DFT results

copper indium tin selenide (CuInSnSe4) (I-4) / r²SCANh / computed direct band gap: 1.32 eV / computed SOC-corrected band gap: 1.24 eV / mass per unit volume: 5.39 g/cm^3 / formation energy with respect to competing phases: 5 meV atom⁻¹; vs expt.: CuInSnSe4 (tetragonal): band gap = 0.71 eV, density = 5.58 g/cm³ (calculated from X-ray cell)
Rb2NaPoO6H3 (R3), non-spin-polarized / DFT (r2SCAN) / computed direct band gap: 1.53 eV